DFT results

HSE06 ΔSCF on r²SCAN+rVV10 geometries run on bare monoclinic HfO2(-111), surface O atom (bonded to 3 Hf, and to Hf of the adsorbate; 0.5 Å below the adsorbate-free surface's top heavy atom; one of 2 alike) beside the adsorbed product of the step Hf(NMe2)4 → Hf(NMe2)3* + NMe2*, coverage 0.76 per nm² (remark: its lab check passed, but had no case like this; the product may have lower forms) finished: O 1s XPS peak position on a binding-energy scale zeroed at the adsorbate-free surface's vacuum level and calibrated with one measured line = 535.49 eV, XPS chemical shift of O 1s from the substrate component = 0.00 eV
PBEsol ΔSCF on r²SCAN+rVV10 geometries run on Si-terminated bare CoSi2(111) surface (outermost trilayer Si-Co-Si), O atom (bonded to 2 Si of the surface) of adsorbed atomic O, surface concentration Γ = 0.91 nm⁻² (remark: its lab check passed, but had no case like this; a bond of the surface opens) finished: O 1s BE (vs. EF, one-point calibration to experiment) = 530.50 eV
r²SCAN ΔSCF on r²SCAN+rVV10 geometries run on clean α-Al2O3(0001) slab, surface O atom (bonded to 4 Al; level with the adsorbate-free surface's top heavy atom) beside reacted NF3 (split into NO (with O from the slab, with no bond to the surface) and 3 × F (on Al)), surface concentration Γ = 0.73 nm⁻² (remark: its lab check passed, but had no case like this; other products may be lower) finished: O 1s XPS peak position on a binding-energy scale zeroed at the adsorbate-free surface's vacuum level and calibrated with one measured line = 536.69 eV, XPS chemical shift of O 1s from the substrate component = 1.35 eV, initial-state part of BE(O 1s) − BE(substrate O 1s) = 0.99 eV, final-state contribution to the O 1s core-level shift relative to the substrate peak = 0.36 eV
HSE06 ΔSCF on r²SCAN+rVV10 geometries run on clean a-InGaZnO4 slab, surface O atom (bonded to 2 Ga, and to Zn of the adsorbate; 0.4 Å below the adsorbate-free surface's top heavy atom) beside intact adsorbed ZnEt2, surface concentration Γ = 0.86 nm⁻² (remark: its lab check passed, but had no case like this; one small patch, and a learned potential made the glass; at best metastable, as a reacted form is lower) finished: O 1s XPS peak position on a binding-energy scale zeroed at the adsorbate-free surface's vacuum level and calibrated with one measured line = 536.53 eV, XPS chemical shift of O 1s from the substrate component = 0.48 eV
RPBE ΔSCF on r²SCAN+rVV10 geometries run on clean NiAl(110) surface, O atom (bonded to C, and to Al of the surface) of intact adsorbed HCOOH, surface concentration Γ = 1.08 nm⁻² (remark: its lab check passed, but had no case like this) finished: O 1s BE (vs. EF, one-point calibration to experiment) = 530.64 eV
PBEsol ΔSCF on r²SCAN+rVV10 geometries run on SiO2(101) (α-cristobalite, single SiOH: 4.9 nm⁻²), O atom (in C13H17HfO4; bonded to C and Hf; accepting an H bond from O) of the adsorbed product of the step O-Hf(MeCp)2(OMe)* + O3 → O-Hf(MeCp)(OMe)(MeCpO3)* (earlier: Hf(MeCp)2Me(OMe) binds at O-H and loses Me as CH4), surface concentration Γ = 0.61 nm⁻² (remark: its lab check passed, but had no case like this; the product may have lower forms) finished: O 1s XPS peak position on a binding-energy scale zeroed at the adsorbate-free surface's vacuum level and calibrated with one measured line = 537.59 eV, XPS chemical shift of O 1s from the substrate component = -0.35 eV
PBEsol ΔSCF on r²SCAN+rVV10 geometries run on Ir(111), with a quarter layer of O in fcc hollows (2×2), O atom (bonded to N) of intact adsorbed N2O, coverage 0.98 per nm² (remark: at best metastable, as a reacted form is lower) finished: O 1s BE (vs. EF, one-point calibration to experiment) = 533.38 eV
r²SCAN ΔSCF run on orthorhombic Hf0.5Zr0.5O2 sandwiched between two TiN(111) electrodes with 5.6 extra O/nm², O atom (bonded to 2 Zr at 2.08 to 2.28 Å and 2 Hf at 2.16 to 2.21 Å; 2.4 Å from the defect's centre; 4.1 Å into the orthorhombic Hf0.5Zr0.5O2 from the electrode's outer plane that the polarization points away from) at an O vacancy (3.8 Å into the orthorhombic Hf0.5Zr0.5O2 from the electrode's outer plane that the polarization points away from) in a stack (remark: atoms' shifts narrowly missed their lab check; one small model of the interface; the oxide has a head-to-head domain wall; the oxide's binding energies are probably too high) finished: O 1s BE (vs. EF, calibrated to one measured line) = 531.81 eV
PBEsol ΔSCF on r²SCAN+rVV10 geometries run on H/Si(100)-(2×1) (1 ML, one H per dimer atom), O atom (in Cl2HMoO; bonded to Mo) of reacted MoO2Cl2 (split into Cl2HMoO (with H from the slab, on Si) and O (on Si)), surface concentration Γ = 0.85 nm⁻² (remark: its lab check passed, but had no case like this; other products may be lower; less sure, as electrons probably drifted into a level that the hole pulls down) finished: O 1s XPS peak position on a binding-energy scale zeroed at the adsorbate-free surface's vacuum level and calibrated with one measured line = 535.94 eV
r²SCAN ΔSCF on r²SCAN+rVV10 geometries run on fluorinated anatase TiO2(001), with 4.7 terminal F per nm², surface O atom (bonded to 3 Ti; 3.4 Å below the surface's top heavy atom; one of 6 alike) (remark: its lab check passed, but had no case like this; the real surface's full reconstruction is left out) finished: vacuum-referenced O 1s core-level binding energy calibrated against one experimental peak = 536.56 eV
r²SCAN ΔSCF on r²SCAN+rVV10 geometries run on p(2×2) asymmetric-dimer reconstruction of clean Ge(100), O atom (bonded to C, and to Ge of the surface) of intact adsorbed acetic acid, surface concentration Γ = 0.78 nm⁻² (remark: less sure, as electrons probably drifted into a level that the hole pulls down) finished: O 1s XPS peak position on a binding-energy scale zeroed at the adsorbate-free surface's vacuum level and calibrated with one measured line = 538.12 eV
HSE06 ΔSCF on r²SCAN+rVV10 geometries run on gaseous isopropoxodimethylindium (InMe2(OiPr)), O atom (bonded to C and In), isolated gas-phase molecule (remark: its lab check passed, but lacked some of these elements) finished: vacuum-referenced O 1s core-level binding energy calibrated against one experimental peak = 535.70 eV, ΔBE(O 1s) vs. gas-phase H2O (reference O bonded to 2 H) = -4.20 eV
RPBE ΔSCF on r²SCAN+rVV10 geometries run on clean RuAl(110) surface, O atom (bonded to C, and to Ru of the surface; one of 2 alike) of intact adsorbed CoCp(CO)2, surface concentration Γ = 1.00 nm⁻² (remark: its lab check passed, but had no case like this) finished: O 1s BE (vs. EF, one-point calibration to experiment) = 530.86 eV
PBEsol ΔSCF on r²SCAN+rVV10 geometries run on TiN(111) with a mixed O/OH termination (O:OH = 2:1) filling all sites of the next N layer, O atom (in C5H14AlO; bonded to H, C and Al; donating an H bond to O) of reacted AlMe2(OiPr) (turned into C5H14AlO (with H from the slab, on O)), surface concentration Γ = 1.08 nm⁻² (remark: its lab check passed, but had no case like this; an idealized termination; other products may be lower; the hole is probably overscreened in this small cell) finished: O 1s BE (vs. EF, one-point calibration to experiment) = 533.64 eV
PBEsol ΔSCF on r²SCAN+rVV10 geometries run on Mo(110), with half a layer of O in threefold hollows (2×1), O atom (bonded to C, and to 2 Mo of the surface) of intact adsorbed acetylacetone (enol), coverage 0.89 per nm² (remark: its lab check passed, but had no case like this; at best metastable, as a reacted form is lower) finished: O 1s BE (vs. EF, one-point calibration to experiment) = 532.17 eV
PBEsol ΔSCF on r²SCAN+rVV10 geometries run on OH-terminated m-ZrO2(-111) (4.5 bridging OH nm⁻²), surface O atom (bonded to 2 H and Zr; accepting an H bond from O, donating an H bond to O; 0.6 Å above the adsorbate-free surface's top heavy atom) beside reacted acetylacetone (enol) (split into C5H7O2 (on Zr) and H (on O)), surface concentration Γ = 0.75 nm⁻² (remark: its lab check passed, but had no case like this; other products may be lower) finished: O 1s XPS peak position on a binding-energy scale zeroed at the adsorbate-free surface's vacuum level and calibrated with one measured line = 538.06 eV, XPS chemical shift of O 1s from the substrate component = 3.23 eV
PBEsol ΔSCF on r²SCAN+rVV10 geometries run on bare Ru(0001) surface, O atom (in C9H9O3Ru; bonded to C; one of 3 alike) of the adsorbed product of the step Ru(dmbd)(CO)3 → C9H9O3Ru* + H* (Ru(dmbd)(CO)3 dissociates at a C-H bond of one of the diene's methyls; dmbd = 2,3-dimethylbutadiene), surface concentration Γ = 0.99 nm⁻² (remark: its lab check passed, but had no case like this; the product may have lower forms; a charge-transfer final state, so the main line may lie higher) finished: O 1s BE (vs. EF, one-point calibration to experiment) = 533.31 eV
PBEsol ΔSCF on r²SCAN geometries run on orthorhombic Hf0.5Zr0.5O2 film between (001)-oriented tungsten electrodes, with 6.0 extra oxygen atoms per square nanometer, O atom (bonded to 2 Zr at 2.02 to 2.04 Å and 1 W at 2.17 Å; 2.7 Å from the defect's centre; 2.1 Å into the orthorhombic Hf0.5Zr0.5O2 from the electrode's outer plane that the polarization points towards) at Cl on O's site (1.5 Å into the orthorhombic Hf0.5Zr0.5O2 from the electrode's outer plane that the polarization points towards) in a stack (remark: atoms' shifts narrowly missed their lab check; one small model of the interface; the stack has a lower, rebuilt form; includes a wider rearrangement of the stack; the oxide's binding energies are probably too high) finished: O 1s BE (vs. EF, calibrated to one measured line) = 530.55 eV
PBEsol ΔSCF on HSE06 geometries run on a-HfO2/a-SiO2 stack (model 2), mean line of the regular O atoms inside the amorphous SiO2 in a stack (remark: one small model of the interface; includes this model's interface dipole) finished: O 1s core-level binding energy referenced to the a-HfO2 VBM (calibrated against one experimental line) = 530.50 eV
r²SCAN ΔSCF run on TiN(001)/monoclinic HfO2(010)/TiN(001) capacitor with excess oxygen (3.7 atoms/nm²), O atom (bonded to 1 Ti at 1.92 Å and 3 Hf at 2.19 to 2.43 Å; bonded to the added Ti; 4.2 Å into the monoclinic HfO2(010) from the electrode's outer plane) at Ti on Hf's site (3.2 Å into the monoclinic HfO2(010) from the electrode's outer plane) in a stack (remark: atoms' shifts narrowly missed their lab check; one small model of the interface; the oxide's binding energies are probably too high) finished: O 1s BE (vs. EF, calibrated to one measured line) = 531.19 eV
PBEsol ΔSCF on r²SCAN geometries run on Mo(110)/a-SiO2/Mo(110) stack with 1.8 extra O atoms per nm², O atom (bonded to 2 Si at 1.62 to 1.63 Å with an angle of 126°; 4.2 Å into the amorphous SiO2 from the electrode's outer plane) in a stack (remark: atoms' shifts narrowly missed their lab check; one small model of the interface; the stack has a lower, rebuilt form; the oxide's binding energies are probably too high) finished: O 1s BE (vs. EF, calibrated to one measured line) = 532.49 eV
LAK ΔSCF on r²SCAN geometries run on amorphous HfO2 MIM capacitor with W(110) electrodes, O atom (bonded to 2 Hf at 1.98 to 2.00 Å and 1 W at 2.12 Å; 2.2 Å into the amorphous HfO2 from the electrode's outer plane) in a stack (remark: atoms' shifts narrowly missed their lab check; one small model of the interface; the stack has a lower, rebuilt form; the oxide's binding energies are probably too high) finished: O 1s BE (vs. EF, calibrated to one measured line) = 530.82 eV
PBEsol ΔSCF on HSE06 geometries run on all-amorphous Y2O3-on-SiO2 stack, mean line of the regular O atoms inside the amorphous Y2O3 in a stack (remark: one small model of the interface) finished: O 1s core-level binding energy referenced to the a-Y2O3 VBM (calibrated against one experimental line) = 528.05 eV
r²SCAN ΔSCF on r²SCAN+rVV10 geometries run on hydroxylated wurtzite ZnO(0001), with 5.6 bridging OH per nm², O atom (in CH4InO; bonded to H and In, and to Zn of the surface) of the adsorbed product of the step O-InMe2* + H2O → O-InMe(OH)* + CH4 (earlier: InMe3 binds at O-H and loses Me as CH4), coverage 0.92 per nm² (remark: its lab check passed, but had no case like this; the slab has an unscreened polarization field; the slab's own field lowers the top's lines by roughly 0.2 eV against the substrate's; the product may have lower forms) finished: O 1s XPS peak position on a binding-energy scale zeroed at the adsorbate-free surface's vacuum level and calibrated with one measured line = 534.72 eV, XPS chemical shift of O 1s from the substrate component = 1.45 eV, initial-state part of BE(O 1s) − BE(substrate O 1s) = 0.41 eV